Simulation summary

formula, space group, case, theory, remark, result
amorphous In2O3, -, "O atom (bonded to 3 In at 1.99 to 2.13 Å), defect-free, quenched sample 5", DFT-r2SCAN, such values missed their lab check; a learned potential made the glass, oxygen-17 quadrupolar coupling C_Q 3.67 MHz; EFG asymmetry parameter η 0.56
2H-MoSe2, No. 194, "Au replacing Mo (AuMo), with the pure elements as reservoirs", rev-vdW-DF2 with HSE06 band edges, not checked against measurements, ΔHf (EF = E_VBM + Eg/2) 5.31 eV; favoured charge state with the Fermi energy at the middle of the band gap 0.00 e
Si-doped wurtzite AlN with Si on 6.25% of cation sites and charge-compensating vacancies on 2.08% of cation sites, -, "(0001) film at +2% biaxial strain, one quasi-random Al44Si3N48 cell", DFT-PBEsol, the same calculation in HSE06 missed its lab check, calculated electronic band gap (counting any defect levels) 2.5 eV
regular Si atom (as a self-trapping site) near the interface of SiO2 on Si(110), -, "4.4 Å into the amorphous SiO2 from interface 1, at a site bonded to 4 O", DFT-r2SCAN, one site in one model; shallow levels aren't counted, stable charge q for EV ≤ EF ≤ EC of Si 0.00 e
W substituting for Ru at the coincidence interface of RuAl(110) with Si-terminated 3C-SiC(111), -, "substituting on the most open Ru site, one solute atom per 1.64 nm², matched at 13:20 surface cells, rotated by 16.1°, SiC strained by 0.8% and -1.3%", DFT-r2SCAN, "not checked against measurements; an idealized interface, with no sites tried inside the SiC; the host has moments that may be an artifact", "solute segregation energy, referenced to a substitutional site in bulk RuAl (negative values favour segregation) 0.05 eV"
O vacancy with 2 N in place of 2 O beside it near the interface of SiO2 on the polar faces of GaN, -, "0.7 Å into the amorphous SiO2 from interface 1, the Ga face, (0001), of GaN against SiO2", HISS, one site in one model; a metastable level in HSE06; involves a charge at which two N have bonded as N2 or its anion; the defect moves or rebonds away from this site; includes a wider rearrangement of the stack; its depth differs with its charge; the same calculation in HSE06 missed its lab check, (+3/+2) charge transition level above the VBM of GaN 2.04 eV
clean InAs(001) with the β2(2×4) reconstruction, -, "reaction H2S(g) → SH* + H* (dissociative adsorption; SH goes to the In atom and H to the As atom) at a threefold atom at the trench's edge and the dimer atom that it bears (bare In and bare As), 2.96 nm² cell", transition-state theory on rev-vdW-DF2//r2SCAN+rVV10, r2SCAN+rVV10 missed its lab check on barriers, "log10(rate/s⁻¹) per free site from the gas at 1 Torr, 400 °C 1.6; log10(rate/s⁻¹) per free site from the gas at 1 Torr, 550 °C 1.8; log10(rate/s⁻¹) per free site from the gas at 1 Torr, 700 °C 2.0; log10 of the rate constant in s⁻¹ from the adsorbed state at 400 °C 7.9; log10 of the rate constant in s⁻¹ from the adsorbed state at 550 °C 8.7; log10 of the rate constant in s⁻¹ from the adsorbed state at 700 °C 9.3"
aqueous acid attack by H3O⁺ on cluster-modeled SiO2 (SiF3-OSi(OH)3) with hydrolytic Si-O bond rupture, -, "4 further explicit waters, etchant at 1 mol/L, associative path", LC-ωPBE-D3(BJ)/SMD//B3LYP-D4, "this method missed its lab check; probably too high, as the hydronium must stay beside the bond", Gibbs free energy barrier at 25 °C (largest rise from the reactants or any preceding minimum) 50.7 kJ/mol; log10 of the pseudo-first-order Eyring rate constant per bond in s⁻¹ at 25 °C and 1 mol/L etchant 3.9